First-principles data

Calculations on the reaction O-HfBr3* + NH3 → O-HfBr2(NH2)* + HBr (co-reactant's ligand exchange; following O-H* + HfBr4 → O-HfBr3* + HBr; the grafted Hf is bonded to one O and one OH of the surface) on silanol-terminated SiO2(101) in the α-cristobalite structure, α_OH = 4.9 OH/nm² (single silanols only) (1.63 nm² surface cell) with HSE06-D3(BJ)//r2SCAN+rVV10 (remark: r2SCAN+rVV10 missed its lab check on barriers) yield an activation barrier (from the adsorbed state) of 1.90 eV, a transition-state energy (relative to the separated reactants) of 0.69 eV, a reverse barrier (from the adsorbed products) of 0.31 eV and an overall barrier (largest rise from any state to a later one, desorption included) of 2.19 eV.